CrPd2O6 [C2/m], isolated sheet, 2 monolayers by HSE06 -> largest local magnetic moment (spin contribution) 1.846 μB
La2Sc2In2O [I4/mmm], V_O (q = 0) defect, 35-atom supercell, elemental reference states by HSE06 (remark: doubtful: it includes the strain energy of another functional's geometry) -> defect formation energy 6.28 eV
V2CGe(11-20) slab [P63/mmc], 4.5 Å thin film by GGA-PBEsol -> mean density of states in a window of roughly ±0.2 eV centred on EF 0.894 states/eV per atom
Na6CoSe4 [P63mc], V_Se (q = 0) defect (7-fold site), 44-atom supercell by GGA-PBEsol (remark: doubtful: the moment doesn't fit the electron count, so bands are partly filled on this k-mesh) -> M_tot per cell 10.11 μB, largest local magnetic moment (spin contribution) 2.101 μB
SrPdSi3 [I4mm], (100) surface, 10.7 Å film by r²SCAN -> workfunction 3.70 eV
RbKNaSb [F-43m] by PET-OMat-S (machine-learned potential) -> E_f -0.38 eV per atom
Ag2In3Sn2(110) slab [C2/m], 8.4 Å thin film by GGA-PBEsol (remark: doubtful: the cells may differ in a second way, such as a distortion that only some of them made, so their differences needn't come from the stated change) -> E_surf 0.47 J m⁻²
L12 PdCu3 [Pm-3m] by LDA -> mean density of states in a window of roughly ±0.4 eV centred on EF 0.370 states/eV per atom
Cu2HgSnTe4 [I-42m], Tl_Hg defect, sublattice concentration 1/5 by r²SCAN (remark: doubtful: the k-mesh, or the interpolation on it, may be too coarse) -> ⟨dNN⟩ (dopant site, 4-fold coordination) 2.957 angstrom
SrCaRuCuZn6 [Cm] by AM05 -> mean density of states in a window of roughly ±0.4 eV centred on EF 0.453 states/eV per atom
CaPt4Al6 [P-6m2], Hg_Al defect (5-fold site), sublattice concentration 1/18 by MACE-MPA-0 (machine-learned potential) -> energy of substitution 1.95 eV
Nb3W4Mo [P4mm] by GGA-PBEsol -> elastic constant C33 418.6 GPa, elastic constant C44 83.55 GPa, Poisson's ratio (Voigt–Reuss–Hill average) 0.328, longitudinal sound speed in the polycrystalline material 5.259 km/s, aggregate shear-wave velocity VS 2.659 km/s, Debye temperature derived from elastic moduli 350.4 K